r2SCAN+rVV10 gives a random substitutional alloy of Hg<sub>x</sub>Ge<sub>1−x</sub>Te (x = 0.867) in F-43m (remark: The cell didn't keep the structure that is given, since its atoms lie 0.42 Å (rms) from their sites and it was strained by 5%, so its values are those of a distorted form) an average volume per atom of 33.9 Å³ per atom.